We ran PBEsol+D3(BJ) on Ge2PbSiN4O2 (space group P1) and found that its volume is 13.9 Å³ per atom.